Compound, Case, Method, Remark, "avg. reaction energy, zero to current coverage [eV]"
clean p(2×2)-reconstructed Si(100) surface with asymmetric (buckled) dimers after uptake of 6.8 H atoms/nm², "reaction H(g) → H(surface), 1.18 nm² supercell", HSE06//r2SCAN+rVV10, r2SCAN+rVV10 missed its lab check on metals, -3.35